Calculated properties

* missing oxygen atom with 2 added hydrogen atoms near the interface of o-Hf0.5Zr0.5O2(100) on a-SiO2, 3.0 Å beyond interface 1, inside orthorhombic Hf0.5Zr0.5O2: HISS (remark: one site in one model; the same calculation in HSE06 missed its lab check) transition level above valence band of orthorhombic Hf0.5Zr0.5O2 (+2/0) 4.20 eV, transition level above valence band of orthorhombic Hf0.5Zr0.5O2 (0/-1) 5.79 eV, transition level above valence band of orthorhombic Hf0.5Zr0.5O2 (-1/-2) 6.17 eV
* O vacancy in the interfacial region of orthorhombic Hf0.5Zr0.5O2(100) on amorphous Al2O3, at a depth of 3.4 Å in amorphous Al2O3 from interface 1, 3-fold coordinated by Al: r2SCAN (remark: one site in one model; one charge is only metastable; the defect moves or rebonds away from this site; a lower structure may be missing; the same calculation in HSE06 missed its lab check) transition level above valence band of orthorhombic Hf0.5Zr0.5O2 (+2/+1) 4.55 eV